r2SCAN meta-GGA predicts that the neutral point defect V_{Sr} (11-fold site) in Ga2RhSr6 (space group P31m, No. 157) (27-atom supercell, elemental reference states) has a defect formation energy of 1.16 eV.
DFT (PBEsol) predicts that the neutral point defect V_{Rh} in Ga2Rh3Ca (space group P6/mmm, No. 191) (36-atom supercell, elemental reference states) has a defect formation energy of 1.33 eV.
r2SCAN+SOC gives the neutral point defect V_{Ru} in Ir3RuCa2Si4 (space group P-4m2, No. 115) (40-atom supercell, elemental reference states) (remark: doubtful: it includes the strain energy of another functional's geometry) a defect formation energy of 1.79 eV.
r2SCAN meta-GGA gives the neutral point defect C_{i} in AlMoTa2N2 (space group P4/nmm, No. 129) (48-atom supercell, elemental reference states) (remark: doubtful) a defect formation energy of 1.35 eV.
DFT-LDA gives the neutral point defect Zn_{Au} in ZnAuNi2 (space group P4/mmm, No. 123) (32-atom supercell, elemental reference states) (remark: doubtful: it includes the strain energy of another functional's geometry) a defect formation energy of -0.46 eV.
r2SCAN+D3(BJ) predicts that the neutral point defect V_{O} (next to 4 Sc) in AuSc3O6 (space group P-1, No. 2) (30-atom supercell, elemental reference states) has a defect formation energy of 3.29 eV.
HSE06 hybrid DFT gives the neutral point defect Cr_{Al} in AlCr (space group Fd-3m, No. 227) (chromium-rich, 32 atoms/cell) (remark: doubtful: it includes the strain energy of another functional's geometry) a defect formation energy of 0.08 eV.
DFT (PBEsol) gives a neutral Zn-on-Be antisite in BaBe2ZnB2O6F2 (space group P-3) (42-atom cell, from the pure elements) a defect formation energy of 3.57 eV.
vdW-DF2 predicts that the neutral point defect V_{Pd} in tetragonal PdO (space group P42/mmc, No. 131) (oxygen-rich, 32 atoms/cell) (remark: doubtful: it includes the strain energy of another functional's geometry) has a defect formation energy of -0.87 eV.
HSE06 hybrid DFT predicts that the neutral point defect Sb_{Cu} (site 2 of 3) in ordered SrCu2As0.5Sb1.5 (space group P-4m2, No. 115) (30-atom supercell, elemental reference states) (remark: doubtful: it includes the strain energy of another functional's geometry) has a defect formation energy of 2.02 eV.
r2SCAN meta-GGA gives a neutral H interstitial in ZrCo3Si2 (space group C2/m) (36-atom cell, from the pure elements) a defect formation energy of -0.04 eV.
r2SCAN+SOC gives a neutral Ag vacancy (site 1 of 3) in Mg3AuAg2 (space group P-3m1) (36-atom cell, from the pure elements) (remark: doubtful: it includes the strain energy of another functional's geometry) a defect formation energy of 0.27 eV.